Computed values

r2SCAN, from the Fermi surface run on Ba4Pd3Si5 in R3 finished: mean plasma frequency = 1.85 eV
r2SCAN, from the Fermi surface run on Zr3Fe8In in P-4m2 finished: mean plasma frequency = 2.37 eV